Computed values

1. KPd2P2 (potassium palladium phosphide) [I4/mmm]: PBEsol elastic constant C33 36.38 GPa, elastic constant C44 15.54 GPa, Drude plasma energy (mean over directions) 5.017 eV, Drude plasma energy (in the basal plane) 6.069 eV, Drude plasma energy (along c) 1.353 eV, resistivity times mean free path, ρλ (mean over directions) 13.01 10⁻¹⁶ Ω m²
2. CsScGeBr6 [P312]: AM05 theoretical band gap 2.74 eV
3. CdHgIn2F10 [P-1]: LDA (remark: doubtful: it includes the strain energy of another functional's geometry) formation energy -2.23 eV/atom
4. Y4RuAg3 intermetallic [P4/mmm]: r2SCAN resistivity at 300 K 20.5 μΩ cm
5. TaTi2Ru intermetallic [P4/mmm], at the lattice parameters of ZrTi2Ru: r²SCAN+rVV10 density of states within about 0.2 eV of the Fermi level 0.888 states/eV per atom, mean Fermi velocity 3.495 10⁵ m/s
6. CuAgCdSnS2Se2 [P1]: HSE06 formation energy -0.47 eV/atom
7. Ca2PF [Pmmn]: r²SCAN+D4 static dielectric constant 12.9
8. Y2NS [R3m]: r2SCAN resistivity from phonons at 300 K (in the basal plane) 43.53 μΩ cm, resistivity from phonons at 300 K (along c) 194.4 μΩ cm, electron-phonon coupling constant λ 0.557, electrons' mean free path at 300 K 3.372 nm
9. TiMoS3Se [P3m1]: GFN1-xTB (tight binding) (remark: doubtful: it relaxed to a cell whose proportions differ from the given one's by over 8%) bulk modulus 53 GPa
10. SrRuFeB2 (strontium ruthenium iron boride) [I-4m2]: SevenNet-l3i5 (machine-learned potential) lowest optical phonon at the zone centre (negative if imaginary) 91.04 cm⁻¹
11. In5Ga2Sb7 (indium gallium antimonide) [R3m]: r²SCAN+D4 volume 33.0 Å³/atom
12. AlN [Fm-3m], -3% biaxial strain in the (110) plane, other dimensions held: r2SCAN energy relative to the unstrained cell 37.88 meV/atom, mean in-plane stress, positive in tension -25.80 GPa